compound	space group	case	functional	result
CaSi₂	-	film with its surfaces parallel to the (112̄0) planes, about 8 Å thick, with Y for the outermost Ca	GGA-PBE	mean nearest-neighbor separation 2.609 angstrom; geometric thickness (center to center of the outermost atoms) 6.292 angstrom; nearest-neighbor distance between a substituted site and the rest of the film 3.022 angstrom
MnVO4	-	(100) film, about 10 Å thick ({110} on the underlying tetragonal axes), with S for the outermost O	GGA-PBE	mean nearest-neighbor separation 1.921 angstrom; geometric thickness (center to center of the outermost atoms) 10.09 angstrom; nearest-neighbor distance between a substituted site and the rest of the film 2.260 angstrom
Mg₃Zn₂O₅ (100)	C2/m, No. 12	17.3 Å film	r²SCAN	mean nearest-neighbor separation 2.027 angstrom; vertical distance between the film's topmost and bottommost nuclei 16.12 angstrom; shortest interatomic contact 1.874 angstrom
B2 HfRu	Pm-3m	(110) surface, 6.8 Å film	GGA-PBEsol	mean nearest-neighbor separation 2.718 angstrom; vertical distance between the film's topmost and bottommost nuclei 4.518 angstrom; shortest interatomic contact 2.668 angstrom
tetragonal AgGaS₂ (110)	-	8.2 Å film	r²SCAN	mean nearest-neighbor separation 2.297 angstrom; vertical distance between the film's topmost and bottommost nuclei 7.158 angstrom; shortest interatomic contact 2.162 angstrom
As₄S₃Se₃	Cm, No. 8	2D sheet, 3 layers	PBE+D3(BJ)	mean nearest-neighbor separation 2.433 angstrom; geometric thickness (center to center of the outermost atoms) 18.69 angstrom; average layer-to-layer distance 6.507 angstrom
Na₃Li₃Sb₂ (112̄0)	P3m1, No. 156	7.6 Å film	GGA-PBE	mean nearest-neighbor separation 2.928 angstrom; vertical distance between the film's topmost and bottommost nuclei 7.156 angstrom; shortest interatomic contact 2.758 angstrom
KCdSb	P4/nmm	(100) surface, 4.8 Å film	GGA-PBEsol	mean nearest-neighbor separation 3.032 angstrom; vertical distance between the film's topmost and bottommost nuclei 2.859 angstrom; shortest interatomic contact 2.820 angstrom
Nb₃CN₂ (001)	Immm, No. 71	9.4 Å film	GGA-PBEsol	mean nearest-neighbor separation 2.123 angstrom; vertical distance between the film's topmost and bottommost nuclei 7.732 angstrom; shortest interatomic contact 2.044 angstrom
LaIrSi3	I4mm	(100) surface, 4.3 Å film	GGA-PBE	mean nearest-neighbor separation 2.546 angstrom; vertical distance between the film's topmost and bottommost nuclei 2.391 angstrom; shortest interatomic contact 2.395 angstrom
MgTiNi₂Bi₂ (112̄0)	R3m, No. 160	6.4 Å film	GGA-PBEsol	mean nearest-neighbor separation 2.516 angstrom; vertical distance between the film's topmost and bottommost nuclei 4.930 angstrom; shortest interatomic contact 2.343 angstrom
MgCd₂Zn₂Te₅ (112̄0)	R3m, No. 160	6.7 Å film	r²SCAN	mean nearest-neighbor separation 2.678 angstrom; vertical distance between the film's topmost and bottommost nuclei 5.065 angstrom; shortest interatomic contact 2.581 angstrom
WMoN2	Pnnm	(100) surface, 4.9 Å film	DFT-LDA	mean nearest-neighbor separation 2.065 angstrom; vertical distance between the film's topmost and bottommost nuclei 3.635 angstrom; shortest interatomic contact 2.055 angstrom
PdSn4	Ccce	(001) surface, 13.1 Å film	GGA-PBE	mean nearest-neighbor separation 2.741 angstrom; vertical distance between the film's topmost and bottommost nuclei 11.71 angstrom; shortest interatomic contact 2.678 angstrom
monoclinic As₂Te₃	-	2D sheet, 2 layers	r²SCAN+D3(BJ)	mean nearest-neighbor separation 2.702 angstrom; geometric thickness (center to center of the outermost atoms) 13.52 angstrom; average layer-to-layer distance 7.281 angstrom
WMo	Cmmm	(010) surface, 6.7 Å film	GGA-PBE	mean nearest-neighbor separation 2.689 angstrom; vertical distance between the film's topmost and bottommost nuclei 4.359 angstrom; shortest interatomic contact 2.673 angstrom